At the LDA level, KAlSeS [P-1] (P-1 order with 43% unlike pairs) (remark: doubtful: it includes the strain energy of another functional's geometry) shows an energy relative to the C2 order of -1.354 meV/atom.

At the LDA level, Cu2CdSnS2Se2 [P1] (P1 order with 67% unlike pairs) (remark: doubtful: it includes the strain energy of another functional's geometry) shows an energy relative to the C2 order of 1.766 meV/atom.

At the GGA-PBEsol level, MgCdZnSe2S [P1] (P1 order with 50% unlike pairs) shows an energy relative to the C2 order of -0.909 meV/atom.

According to SCAN+rVV10, Sr3PbCu2O6 [P-1, No. 2] (P-1 order with 44% unlike pairs) (remark: doubtful: it includes the strain energy of another functional's geometry) has an energy relative to the C2 order of 2.874 meV/atom.

According to B3LYP, SrMoWS6 [C2/m] (remark: doubtful: it includes the strain energy of another functional's geometry) has an energy relative to the C2 order of 2.000 meV/atom.

According to HSE06, ordered AgAlS0.5Te1.5 [P1, No. 1] (P1 order with 50% unlike pairs) has an energy relative to the C2 order of -0.001 meV/atom.

According to GGA-PBEsol, SrAu2GeS2Se2 [P21212, No. 18] (P21212 order with 46% unlike pairs) (remark: doubtful: it relaxed to a cell whose proportions differ from the given one's by over 8%) has an energy relative to the C2 order of -10.26 meV/atom.

At the HSE06 level, SrAg2GeS2Se2 [P1] (P1 order with 50% unlike pairs) shows an energy relative to the C2 order of 0.277 meV/atom.

At the HSE06 level, B5P2AsSb2 [P1, No. 1] (P1 order with 67% unlike pairs) shows an energy relative to the C2 order of 0.803 meV/atom.

At the BLYP level, ordered LiAlSe0.5S1.5 [Amm2, No. 38] (P1 order with 50% unlike pairs) (remark: doubtful: it includes the strain energy of another functional's geometry) shows an energy relative to the C2 order of 124.0 meV/atom.

According to r²SCAN, ordered Mg0.5Cd0.5Te0.25Se0.75 [Fmm2, No. 42] has an energy relative to the C2 order of 0.770 meV/atom.

At the LDA level, HfTi2Si3 [C2/c, No. 15] (remark: doubtful: it includes the strain energy of another functional's geometry) shows an energy relative to the C2 order of -0.761 meV/atom.